Computed values

initially bare NiAl(110), after adsorbing 13.0 F per nm², 0.92 nm² cell by RPBE//r2SCAN+rVV10 (remark: a rebuilt layer, which a real surface needn't reach; r2SCAN+rVV10 missed its lab check on level shifts) -> E_vac − EF 4.30 eV, Δφ vs. the unmodified surface -0.32 eV
Mo(111) with an adlayer of F atoms, 1.2 nm² cell by rev-vdW-DF2 -> work function at a coverage of 8.3 per nm² 6.28 eV, adsorbate Bader charge, averaged over the adlayer, at 8.3 adsorbates/nm² -0.65 e, work function at a coverage of 11.6 per nm² 6.57 eV, adsorbate Bader charge, averaged over the adlayer, at 11.6 adsorbates/nm² -0.63 e, work function at a coverage of 14.1 per nm² 6.99 eV, adsorbate Bader charge, averaged over the adlayer, at 14.1 adsorbates/nm² -0.62 e